We ran HISS on a near-interface Si_C defect in SiO2/4H-SiC(11-20) (0.3 Å into the 4H-SiC from interface 2, at a site bonded to 1 O + 3 Si) (remark: one site in one model; includes a wider rearrangement of the stack; its depth differs with its charge; the same calculation in HSE06 missed its lab check) and found that its transition level above valence band of 4H-SiC (+2/+1) is 1.59 eV.